## Hf2NbSiC4 in Pmc21, neutral Si vacancy, 32-atom cell
mBEEF results
density of electronic states g(E) within roughly 0.4 eV on either side of the Fermi level: 0.225 states/eV per atom

## monoclinic Ta12MoW5 in Cm, middle dopant–dopant configuration
HSE03 results
density of electronic states g(E) within roughly 0.4 eV on either side of the Fermi level: 0.846 states/eV per atom

## orthorhombic Ta2W2MoSi10 in Fmm2
HSE06 hybrid DFT results
density of electronic states g(E) within roughly 0.4 eV on either side of the Fermi level: 0.175 states/eV per atom

## tetragonal Mn2CoGe in P4/mmm, substitutional As impurity at the Ge site (AsGe), 1 out of 8
DFT (PBEsol) results
density of electronic states g(E) within roughly 0.4 eV on either side of the Fermi level: 0.895 states/eV per atom
spin polarisation near the Fermi level: -10.97 %
net spin magnetisation per cell: 40.13 μ_B
maximum atom-resolved spin moment: 2.198 μ_B

## tetragonal Mn2Ge in I4/mmm, substitutional Fe impurity at the Mn site (FeMn) (12-fold site), with 5% iron
DFT (PBEsol) results
density of electronic states g(E) within roughly 0.4 eV on either side of the Fermi level: 0.944 states/eV per atom
spin polarisation near the Fermi level: 16.56 %
net spin magnetisation per cell: 39.88 μ_B
maximum atom-resolved spin moment: 2.495 μ_B

## monoclinic VWRh4 in P2/m
SOGGA11 results
density of electronic states g(E) within roughly 0.4 eV on either side of the Fermi level: 0.931 states/eV per atom

## Ti3Mn2 in P4/mmm, Re substituting for Mn (site 1 of 2), 1 in 16
r2SCAN meta-GGA results
remark: doubtful: the cells may be in different spin or electronic states, so their differences needn't come from the stated change
density of electronic states g(E) within roughly 0.4 eV on either side of the Fermi level: 1.009 states/eV per atom
spin polarisation near the Fermi level: -48.98 %
net spin magnetisation per cell: 12.57 μ_B

## tetragonal Au2Cu2Sn in I4mm
DFT (PBEsol) results
density of electronic states g(E) within roughly 0.4 eV on either side of the Fermi level: 0.291 states/eV per atom

## triclinic CrRh2Se4 in P-1
HSE06 hybrid DFT results
density of electronic states g(E) within roughly 0.4 eV on either side of the Fermi level: 0.163 states/eV per atom
maximum atom-resolved spin moment: 3.527 μ_B

## orthorhombic Y5InGa2 in Fmmm, substitutional Tl impurity at the In site (TlIn), 1 out of 4
r2SCAN meta-GGA results
density of electronic states g(E) within roughly 0.4 eV on either side of the Fermi level: 0.825 states/eV per atom

## orthorhombic Pt3AgCu2Al2 in Pmmm, neutral antisite Cu on the Al sublattice (CuAl), 32-site supercell
DFT (PBEsol) results
density of electronic states g(E) within roughly 0.4 eV on either side of the Fermi level: 0.241 states/eV per atom

## cubic Ca2PtAu in Fm-3m, substitutional Y impurity at the Ca site (YCa), 1 out of 16
MS0 results
density of electronic states g(E) within roughly 0.4 eV on either side of the Fermi level: 0.463 states/eV per atom